DFT results

formula & space group & theory & remark & magnetic moment [Bohr magnetons per atom] \\
\hline
tetragonal germanium dioxide & I-42d & r²SCAN & - & 0.00 \\
hexagonal CrScB4 & P6/mmm & r²SCAN & - & 0.00 \\
orthorhombic TcMgB4 & Pbam & r²SCAN & the magnetic order is undecided & 0.04 \\
Ac2MgAuO6 & C2/m & r²SCAN & - & 0.00 \\
monoclinic Cd2LaI7 & C2/m & HSE06+D3 & - & 0.00 \\
monoclinic NbNaO2F2 & P2_1/c & r²SCAN+rVV10 & - & 0.00 \\
trigonal BeRe2B & P3m1 & r²SCAN & - & 0.00 \\
RaBaBi & I4/mmm & r²SCAN & - & 0.00 \\